According to r²SCAN, a (110) film of TiAl (about 8 Å thick ({100} on the underlying cubic axes)) has a density of states within about 0.2 eV of the Fermi energy of 1.040 states/eV per atom. According to GGA-PBEsol, AlAs2GaIn4P4 (space group C222) has an electron effective mass m* of 0.06 m₀.